DFT results

Crystal; Symmetry; System; Method; Result
rhombohedral Al₄C₃; R-3m; +1% equibiaxial strain in (0001); PET-MAD-S 1.6 (machine-learned potential); "strain energy Es 2.748 meV atom⁻¹; mean in-plane stress (negative in compression) 3.804 GPa"
tetragonal Li₂CN₂; I4/mmm; [100]–[001] shear strain: +3.6%; WC; "strain energy Es 0.298 meV atom⁻¹; τ 0.219 GPa"
perovskite KMgF₃; Pm-3m; +0.8% equibiaxial strain in (001); DFT-PBEsol; "strain energy Es 0.416 meV atom⁻¹; mean in-plane stress (negative in compression) 1.205 GPa"
cubic TiC; -; (110) biaxial strain, ε∥ = +1.6%, ε⊥ = 0; PET-OMAD-S (machine-learned potential); "strain energy Es 9.430 meV atom⁻¹; mean in-plane stress (negative in compression) 9.053 GPa"